HSE gives tetragonal Ir5CoAl4 [P4/mmm] a total magnetic moment per atom of 0.3 μ_B/atom.